DFT results

ordered CdSe$_{0.75}$Te$_{0.25}$ in Pm by DFT-r2SCAN → mean atomic volume 30.4 Å³/atom
MnFeCo$_2$Ni$_6$ in Pm by DFT-r2SCAN → mean atomic volume 11.0 Å³/atom
In$_2$NP in P3m1, +1.5% biaxial strain parallel to (0001), zero out-of-plane strain by DFT-r2SCAN (remark: without LO-TO splitting) → top zone-centre optical mode 530 cm-1
Ga$_3$AlBAs$_5$ in Imm2 by DFT-PBEsol → bulk modulus 79 GPa